DFT results

gallium arsenide (GaAs), Ta substituting for Ga by r2SCAN with HSE06 band edges (remark: such peaks were too low in GaN) → luminescence band maximum for radiative capture of an electron by the defect with charge +1 0.70 eV
a-SiO2 slab with 4.1 surface OH per nm², MoO2Cl2 adsorbed on a full inhibitor layer of 1,3-dimethylimidazol-2-ylidene (bound by IMe + H* → C5H9N2*; 0.7 per nm²), 1.45 nm² cell, gas at 10 Pa by transition-state theory on ωB97M-V//r2SCAN+rVV10 (remark: not checked against measurements; one patch of a glass that a learned potential made; the slab has a lower form; with estimated vibrations) → log10 of the equilibrium fractional coverage by the intact molecule at 400 °C, ignoring reactions -2.1
the reaction CHCHCHCCCHO* → CCHCHCCCHO* + H* on Rh(211) by RPBE//rev-vdW-DF2 → intrinsic activation energy of the surface step, from the adsorbed reactant 0.49 eV
solid Os2(C5HF6N2)2(CO)6 (C5HF6N2 has SMILES FC(F)(F)c1cc(C(F)(F)F)[n-]n1), molecular crystal, space group P-421m, 2 formula units per primitive cell by rev-vdW-DF2 → smallest intermolecular Os–O separation 4.19 angstrom
the reaction CH3NHC* → CH3NC* + H* on Ru(0001) by RPBE//rev-vdW-DF2 → intrinsic activation energy of the surface step, from the adsorbed reactant 1.17 eV
gaseous Zn(OH)(hfac), name: (hexafluoroacetylacetonato)(hydroxo)zinc by ωB97X-D3(BJ) → zero-point energy correction 2.208 eV
Si(100)-(2×1), with one OH and one H on each dimer, and every OH on the same side of the row, reaction O-H* + O-Si(SiCl3)Cl2* → (O)2Si(SiCl3)Cl* + HCl (later ligand exchange; following O-H* + Si2Cl6 → O-Si(SiCl3)Cl2* + HCl; the grafted Si is bonded to one O of the surface; SiCl3 = trichlorosilyl), 1.18 nm² cell by RPBE//r2SCAN+rVV10 (remark: not checked against measurements; may be largely strain) → E_rxn to fully separated products 0.35 eV, E_rxn, adsorbed final state, no desorption 1.19 eV
MoNBr2 adsorbed on Mo/N-terminated β-Mo2N(001) by rev-vdW-DF2 (remark: some starts fell apart, so it may be short-lived) → shortest adsorbate-surface Mo-Mo bond length 2.73 angstrom, smallest bond length between Br of the adsorbate and Mo of the surface 2.67 angstrom, smallest bond length between N of the adsorbate and Mo of the surface 2.05 angstrom, d(Mo–Br) in the adsorbate 2.55 angstrom, d(Mo–N) in the adsorbate 1.72 angstrom
polar orthorhombic (Pca21) Hf0.5Zr0.5O2 with Y on 6.25% of the cation sites and Ta on 6.25% of the cation sites, (001) film at +2% biaxial strain, one quasi-random Hf14Zr14Y2Ta2O64 cell by r2SCAN+rVV10 (remark: not checked against measurements) → a 5.361 angstrom, cell length b 5.151 angstrom, cell parameter c 5.017 angstrom
clean Si-Co-Si trilayer-terminated CoSi2(111), Xe atom (no bond to the surface) of reacted XeF2 (split into Xe (with no bond to the surface) and 2 × F (on Si)), coverage 0.91 per nm² by r2SCAN ΔSCF on r2SCAN+rVV10 geometries (remark: its lab check passed, but had no case like this; other products may be lower) → Fermi-referenced Xe 3d5/2 XPS binding energy calibrated to a single measured peak 669.67 eV
tantalum carbide (TaC) [Fm-3m, no. 225], Cl trapped at a vacancy of Ta, Cl next to 5 Ta and 9 C, host C displaced off the lattice sites by r2SCAN → energy quantum of the softest of the three localised chlorine vibrations with the host held fixed 28 meV, ħω_2 of Cl in the frozen host (ω1 ≤ ω2 ≤ ω3) 43 meV, ħω_max of the three Cl modes (fixed host) 43 meV
Si dangling bond (three Si back bonds) near the interface of HfO2/SiO2/Si(001), 0.6 Å into the Si from interface 4, the lower (001) face of Si against SiO2, total charge 0, reaction: Si-H + H2O → Si-OH + H2 by HISS (remark: one path at one site in one model; an end point may not be fully relaxed; the products have a lower arrangement; not checked against measurements) → energy of the final configuration relative to an isolated uncharged passivated centre and one H2O molecule in vacuum 0.29 eV